Calculations on rubidium cadmium neptunium oxide (Rb<sub>2</sub>CdNpO<sub>6</sub>) (Fm-3m) with r²SCAN yield a Cd 4d partial density of states at the Fermi level per eV per Cd atom of 0.10, a Np 6d partial density of states at the Fermi level per eV per Np atom of 0.007, a Np 5f partial density of states at the Fermi level per eV per Np atom of 0.46 and an O 2p partial density of states at the Fermi level per eV per O atom of 0.61.
Calculations on titanium gold aluminum carbide (Ti<sub>4</sub>AuAlC<sub>2</sub>) (P-6m2) with r²SCAN yield a Ti 3d partial density of states at the Fermi level per eV per Ti atom of 0.90, an Au 5d partial density of states at the Fermi level per eV per Au atom of 0.076, an Al 3p partial density of states at the Fermi level per eV per Al atom of 0.15 and a C 2p partial density of states at the Fermi level per eV per C atom of 0.069.
With r²SCAN, we obtain for niobium cobalt phosphide (NbCoP) (Pnma) a Nb 4d partial density of states at the Fermi level per eV per Nb atom of 0.62, a Co 3d partial density of states at the Fermi level per eV per Co atom of 0.56 and a P 3p partial density of states at the Fermi level per eV per P atom of 0.078.
With r²SCAN, we obtain for AgAu<sub>6</sub>Zn<sub>6</sub> intermetallic (P6/mmm) an Ag 4d partial density of states at the Fermi level per eV per Ag atom of 0.047, an Au 5d partial density of states at the Fermi level per eV per Au atom of 0.060 and a Zn 3d partial density of states at the Fermi level per eV per Zn atom of 0.007.
Calculations on La<sub>6</sub>Ge<sub>3</sub>TeSe<sub>2</sub> (C2/m) with r2SCAN+rVV10 yield a Se 4p partial density of states at the Fermi level per eV per Se atom of 0.036.
With r²SCAN, we obtain for BaMg2Ir2 (I4/mmm) a Ba 5d partial density of states at the Fermi level per eV per Ba atom of 0.049 and an Ir 5d partial density of states at the Fermi level per eV per Ir atom of 0.27.
With r²SCAN, we obtain for nickel palladium rhodium sulfide (NiPdRhS<sub>4</sub>) (Imma) a Ni 3d partial density of states at the Fermi level per eV per Ni atom of 0.31, a Pd 4d partial density of states at the Fermi level per eV per Pd atom of 0.67, a Rh 4d partial density of states at the Fermi level per eV per Rh atom of 0.43 and a S 3p partial density of states at the Fermi level per eV per S atom of 0.42.
Calculations on LaPd5 (Cmmm) with r²SCAN yield a La 5d partial density of states at the Fermi level per eV per La atom of 0.21, a La 4f partial density of states at the Fermi level per eV per La atom of 0.016 and a Pd 4d partial density of states at the Fermi level per eV per Pd atom of 0.29.
With r²SCAN, we obtain for MgAg<sub>6</sub>Zn<sub>12</sub> intermetallic (R-3m) an Ag 4d partial density of states at the Fermi level per eV per Ag atom of 0.030 and a Zn 3d partial density of states at the Fermi level per eV per Zn atom of 0.004.
With r²SCAN, we obtain for CaCu<sub>9</sub>Sn<sub>2</sub> intermetallic (P4/mbm) a Ca 3d partial density of states at the Fermi level per eV per Ca atom of 0.39, a Cu 3d partial density of states at the Fermi level per eV per Cu atom of 0.11, a Sn 5s partial density of states at the Fermi level per eV per Sn atom of 0.039 and a Sn 5p partial density of states at the Fermi level per eV per Sn atom of 0.59.
With r²SCAN, we obtain for SrYAl<sub>6</sub> intermetallic (Pmm2) a Sr 4d partial density of states at the Fermi level per eV per Sr atom of 0.39, an Y 4d partial density of states at the Fermi level per eV per Y atom of 0.80 and an Al 3p partial density of states at the Fermi level per eV per Al atom of 0.28.
Calculations on Sr<sub>2</sub>ZnAl<sub>2</sub> intermetallic (Immm) with r²SCAN yield a Sr 4d partial density of states at the Fermi level per eV per Sr atom of 0.59, a Zn 3d partial density of states at the Fermi level per eV per Zn atom of 0.009 and an Al 3p partial density of states at the Fermi level per eV per Al atom of 0.34.